First-principles data

At the r²SCAN level, LaIrSb [Pnma, orthorhombic] shows a magnitude of the Sb quadrupole coupling constant of 68.7 MHz and a highest-frequency Sb NQR line of 20.5 MHz.
At the r²SCAN+rVV10 level, ordered Ta0.5Nb0.5S2 [P-6m2, hexagonal] shows a magnitude of the Nb quadrupole coupling constant of 59.2 MHz and a highest-frequency Nb NQR line of 9.86 MHz.
At the r²SCAN level, ScMgTl2 [P4/mmm] shows a magnitude of the Mg quadrupole coupling constant of 3.43 MHz, a highest-frequency Mg NQR line of 1.03 MHz, a V_zz at the Tl nucleus of -27.2 ×10²¹ V/m² and a η_Q(Tl) of 0.99.
According to r²SCAN, ScHf3Zr3 [P6_3/m, hexagonal] has a magnitude of the Hf quadrupole coupling constant of 669 MHz, a highest-frequency Hf NQR line of 136 MHz, a V_zz at the Zr nucleus of 6.25 ×10²¹ V/m², a η_Q(Zr) of 0.69, a magnitude of the Zr quadrupole coupling constant of 26.6 MHz and a highest-frequency Zr NQR line of 7.41 MHz.
At the r²SCAN level, BaFeNiAs2 [I-4m2, tetragonal] shows a magnitude of the As quadrupole coupling constant of 24.0 MHz and a highest-frequency As NQR line of 12.1 MHz.
According to r²SCAN+U, LiSr3MoO6 [C2/c, monoclinic] has a magnitude of the Mo quadrupole coupling constant of 3.25 MHz and a highest-frequency Mo NQR line of 0.961 MHz.
At the r²SCAN+rVV10 level, K2AgNbS4 [Fddd, orthorhombic] shows a magnitude of the S quadrupole coupling constant of 8.04 MHz and a highest-frequency S NQR line of 4.12 MHz.
At the r²SCAN level, LaY2HfN4 [P2/m, monoclinic] shows a magnitude of the Hf quadrupole coupling constant of 1032 MHz and a highest-frequency Hf NQR line of 219 MHz.
According to r²SCAN, EuZnAsF [P4/nmm, tetragonal] has a magnitude of the Zn quadrupole coupling constant of 3.09 MHz, a highest-frequency Zn NQR line of 0.926 MHz, a V_zz at the As nucleus of 0.179 ×10²¹ V/m², a η_Q(As) of 0.27, a magnitude of the As quadrupole coupling constant of 1.35 MHz and a highest-frequency As NQR line of 0.682 MHz.
According to r²SCAN, AcScPd2Ga2 [P-3m1, trigonal] has a magnitude of the Ga quadrupole coupling constant of 42.6 MHz and a highest-frequency Ga NQR line of 21.3 MHz.
According to r²SCAN+rVV10, K2MgGeTe4 [I-42m, tetragonal] has a magnitude of the Mg quadrupole coupling constant of 3.01 MHz, a highest-frequency Mg NQR line of 0.904 MHz, a V_zz at the Ge nucleus of -0.26 ×10²¹ V/m², a η_Q(Ge) of 0.00, a magnitude of the Ge quadrupole coupling constant of 1.26 MHz and a highest-frequency Ge NQR line of 0.209 MHz.
At the r²SCAN+rVV10 level, Ba2RuZnN [P4/mmm] shows a magnitude of the Ru quadrupole coupling constant of 245 MHz, a highest-frequency Ru NQR line of 73.6 MHz, a V_zz at the Zn nucleus of -3.06 ×10²¹ V/m², a η_Q(Zn) of 0.00, a magnitude of the Zn quadrupole coupling constant of 9.01 MHz and a highest-frequency Zn NQR line of 2.70 MHz.
According to r²SCAN+rVV10, KBaI3 [Cmcm, orthorhombic] has a magnitude of the Ba quadrupole coupling constant of 8.92 MHz and a highest-frequency Ba NQR line of 4.88 MHz.
According to r²SCAN+rVV10, CsMgInAs2 [C2/m] has a magnitude of the Mg quadrupole coupling constant of 4.47 MHz, a highest-frequency Mg NQR line of 1.30 MHz, a V_zz at the In nucleus of 9.77 ×10²¹ V/m², a η_Q(In) of 0.57, a magnitude of the In quadrupole coupling constant of 182 MHz and a highest-frequency In NQR line of 29.6 MHz.
At the r²SCAN+rVV10 level, BaSr2Al2As4 [C2/m, monoclinic] shows a magnitude of the Sr quadrupole coupling constant of 35.9 MHz, a highest-frequency Sr NQR line of 5.92 MHz, a V_zz at the Al nucleus of -1.52 ×10²¹ V/m², a η_Q(Al) of 0.14, a magnitude of the Al quadrupole coupling constant of 5.41 MHz and a highest-frequency Al NQR line of 1.62 MHz.
According to r²SCAN+rVV10, LiHI3 [P-1] has a magnitude of the H quadrupole coupling constant of 0.077 MHz and a highest-frequency H NQR line of 0.058 MHz.
At the r²SCAN level, Cu2TiAl [P6_3/mmc, hexagonal] shows a magnitude of the Ti quadrupole coupling constant of 12.5 MHz, a highest-frequency Ti NQR line of 2.67 MHz, a V_zz at the Al nucleus of 3.15 ×10²¹ V/m², a η_Q(Al) of 0.00, a magnitude of the Al quadrupole coupling constant of 11.2 MHz and a highest-frequency Al NQR line of 3.35 MHz.
At the r²SCAN level, Ni2PdGe4 [R-3m, rhombohedral] shows a magnitude of the Pd quadrupole coupling constant of 138 MHz and a highest-frequency Pd NQR line of 41.4 MHz.
According to r²SCAN, NbVIr6 [P-6m2, hexagonal] has a magnitude of the V quadrupole coupling constant of 2.00 MHz and a highest-frequency V NQR line of 0.429 MHz.
At the r²SCAN+rVV10 level, Na3Ba2EuBiSb2 [Amm2] shows a magnitude of the Eu quadrupole coupling constant of 228 MHz, a highest-frequency Eu NQR line of 68.4 MHz, a V_zz at the Bi nucleus of -10.6 ×10²¹ V/m², a η_Q(Bi) of 0.19, a magnitude of the Bi quadrupole coupling constant of 108 MHz and a highest-frequency Bi NQR line of 18.0 MHz.
According to r²SCAN, Ti2CoNi [P4/mmm] has a magnitude of the Co quadrupole coupling constant of 1.09 MHz, a highest-frequency Co NQR line of 0.233 MHz, a V_zz at the Ni nucleus of -0.74 ×10²¹ V/m², a η_Q(Ni) of 0.00, a magnitude of the Ni quadrupole coupling constant of 2.89 MHz and a highest-frequency Ni NQR line of 1.44 MHz.
At the r²SCAN level, LaCrN2 [Cmce] shows a magnitude of the Cr quadrupole coupling constant of 18.5 MHz and a highest-frequency Cr NQR line of 9.32 MHz.
At the r²SCAN level, dittmarite-type KMgPO4·H2O shows a magnitude of the Mg quadrupole coupling constant of 2.06 MHz, a highest-frequency Mg NQR line of 0.578 MHz, a V_zz at the H nucleus of 3.67 ×10²¹ V/m², a η_Q(H) of 0.07, a magnitude of the H quadrupole coupling constant of 0.253 MHz and a highest-frequency H NQR line of 0.194 MHz.
At the r²SCAN level, TiIrPtZn [I-4m2, tetragonal] shows a magnitude of the Zn quadrupole coupling constant of 1.98 MHz and a highest-frequency Zn NQR line of 0.594 MHz.